DFT results

hydroxylated anatase TiO2(001) at a terminal OH coverage of 4.7 nm⁻², surface Ti atom (bonded to 5 O, and to F of the adsorbate; 1.7 Å below the adsorbate-free surface's top heavy atom; Ti-O 1.75 to 2.14 Å, Ti-adsorbate F 2.03 Å) beside intact adsorbed MoF6, coverage 0.78 per nm²; PBEsol ΔSCF on r2SCAN+rVV10 geometries (remark: its lab check passed, but had no case like this; the real surface's full reconstruction is left out; at best metastable, as a reacted form is lower; less sure for a transition metal in a compound); Ti 2p3/2 CLS relative to the substrate component 0.04 eV